compound & space group & theory & remark & average volume per atom [Å³/atom] \\
\hline
Sb4S2TeSeCl4 & Cm & PET-OMat-S+D3(BJ) (machine-learned potential) & doubtful: it relaxed to a cell whose proportions differ from the given one's by over 8% & 28 \\